Calculated properties

[r2SCAN meta-GGA] Ge2 Sn3 (P-1, no. 2): mass density = 5.54 g/cm3, ΔE vs. competing phases = 32 meV/atom, atomisation energy per atom = 3.48 eV per atom, total DOS at the Fermi energy = 0.01 per eV per atom
[r2SCAN meta-GGA] Fe1 Mo1 Si1 (Pnma, no. 62): lowest optical phonon frequency at Γ = 122 cm⁻¹, highest zone-centre vibrational wavenumber excluding the longitudinal-optical (LO) shift = 438 cm⁻¹
[r2SCAN+rVV10] Mg2 O4 S2 (C2/m, no. 12): E_form = -1.97 eV per atom
[r2SCAN meta-GGA] Ga1 O4 V1(01-12) surface (P3_121, no. 152): valence band maximum below the vacuum level = 8.26 eV
[r2SCAN meta-GGA] ZrMnAs2 (P-3m1), (10-12) surface: work function φ = 4.14 eV
[r2SCAN meta-GGA] C5 Ca2 Co5 Lu1 Y2 (P4_2/mmc, no. 131): largest site-resolved magnetic moment = 1.52 Bohr magnetons, net magnetization = 0.00 T, unsigned degree of spin polarisation at EF = 0.00 %, ferromagnetic stabilization energy relative to the lowest competing magnetic order = -62.3 meV per magnetic atom
[r2SCAN meta-GGA] Co2 Li1 V1 (Fm-3m, no. 225): largest site-resolved magnetic moment = 1.20 Bohr magnetons, net magnetization = 0.00 T, unsigned degree of spin polarisation at EF = 0.00 %
[r2SCAN+rVV10] BiSc2Se5 (C2/c): E_form = -1.33 eV per atom